Computed values

HSE06 on r2SCAN geometries run on single interstitial Mn atom in a-HfSiO₄, charge +3, Fermi level at mid-gap, mean over cells' lowest sites (remark: not checked against measurements; a learned potential made the glass) finished: solution energy relative to a free Mn atom = -2.27 eV
RPBE on r2SCAN geometries run on VN in P-6m2, Mn on V's site (remark: not checked against measurements) finished: dissolution energy of Mn with elemental bulk Mn and V as reference states = 1.97 eV
r2SCAN meta-GGA run on Ru₂Al₃ in I4/mmm, Mg incorporated on the Al sublattice, the lowest of the inequivalent sites (remark: not checked against measurements) finished: dissolution energy of Mg with elemental bulk Mg and Al as reference states = 1.45 eV
r2SCAN+rVV10 on r2SCAN geometries run on extra Ir atom in porous OSG (SiCOH) with CH3:Si = 2:3, charge -1, Fermi level at mid-gap, mean over cells' lowest sites (remark: not checked against measurements; the glass is a bond-switching model) finished: dissolution energy relative to bulk Ir = 5.18 eV, solution energy relative to a free Ir atom = -2.39 eV
r2SCAN meta-GGA run on RuAl in Pm3̄m, Os incorporated on the Al sublattice, rich limits set by the pure elements or spontaneous vacancies, ignoring other compounds (remark: not checked against measurements) finished: solution energy of Os under Ru-rich conditions, relative to bulk Os = 0.65 eV, solution energy of Os under Al-rich conditions, relative to bulk Os = 2.07 eV
r2SCAN on r2SCAN+rVV10 geometries run on amorphous Y₂Si₂O₇ network, one Kr atom, at one cell's lowest site, centred 2.5 Å from the nearest atom of the undisturbed glass, closest contact Kr to O 2.76 Å (remark: not checked against measurements; a learned potential made the glass) finished: dissolution energy (referenced to the free gas, negative if favorable) = 1.10 eV
r2SCAN+rVV10 on r2SCAN geometries run on interstitial Rh in a-SiCN:H with 21 at.% H, charge +3, Fermi level at mid-gap, mean over cells' lowest sites (remark: not checked against measurements; the glass is a bond-switching model; the guest binds to a flaw of the glass in some cells) finished: dissolution energy relative to bulk Rh = 3.25 eV, solution energy relative to a free Rh atom = -2.54 eV
optB86b-vdW on r2SCAN geometries run on Ir in Fm-3m, Rh on Ir's site (remark: not checked against measurements) finished: dissolution energy of Rh, referenced to bulk Rh = -0.09 eV
PBEsol on r2SCAN geometries run on Nb₄N₃ in I4/mmm, Re incorporated on the Nb sublattice, the lowest of the inequivalent sites, rich limits set by the pure elements or spontaneous vacancies, ignoring other compounds (remark: not checked against measurements) finished: solution energy of Re under Nb-rich conditions, relative to bulk Re = 2.03 eV, solution energy of Re under N-rich conditions, relative to bulk Re = 0.00 eV
optB86b-vdW on r2SCAN geometries run on TiN in Fm3̄m, Nb incorporated on the Ti sublattice (remark: not checked against measurements) finished: dissolution energy of Nb with elemental bulk Nb and Ti as reference states = 1.55 eV
PBEsol on r2SCAN geometries run on single interstitial Mo atom in a-ZrSiO₄, charge +3, Fermi level at mid-gap, mean over cells' lowest sites (remark: not checked against measurements; a learned potential made the glass) finished: dissolution energy relative to bulk Mo = 2.08 eV, solution energy relative to a free Mo atom = -5.04 eV
RPBE on r2SCAN geometries run on Ta4N3 in I4/mmm, Al on Ta's site, vacancy-ordered rock-salt structure, the lowest of the inequivalent sites (remark: not checked against measurements) finished: dissolution energy of Al with elemental bulk Al and Ta as reference states = 0.78 eV